Calculated properties

Within PBE0, the P-H pair (P_{Si}–H_{i}) in zircon (ZrSiO4) is found to have a binding energy (positive if they attract) (P_Si(+1) + H_i(+1) → P_Si–H_i(+2)) of -0.34 eV, a binding energy (positive if they attract) (P_Si(+1) + H_i(-1) → P_Si–H_i(0)) of 0.57 eV and a binding energy (positive if they attract) (P_Si(-1) + H_i(-1) → P_Si–H_i(-2)) of 0.15 eV. Within PBE0, the Ga-S pair (Ga_{Zn}–S_{O}) in wurtzite ZnO is found to have a binding energy (positive if they attract) (Ga_Zn(+1) + S_O(0) → Ga_Zn–S_O(+1)) of -0.18 eV. The B-Zr pair (B_{Si}–Zr_{Si}) in alpha-quartz SiO2 was studied in DFT-HSE06, where its binding energy (positive if they attract) (Fermi level at mid-gap) equals 0.31 eV, its binding energy (positive if they attract) (Fermi level at the conduction band's bottom) equals 0.03 eV and its binding energy (positive if they attract) (between neutral defects) equals 0.48 eV. Mg on Hf's site next to Si on Hf's site in HfO2 (Pca21) was studied in PBE0, where its binding energy (positive if they attract) (Mg_Hf(-2) + Si_Hf(0) → Mg_Hf–Si_Hf(-2)) equals 0.36 eV and its binding energy (positive if they attract) (Mg_Hf(-2) + Si_Hf(-1) → Mg_Hf–Si_Hf(-3)) equals 0.18 eV.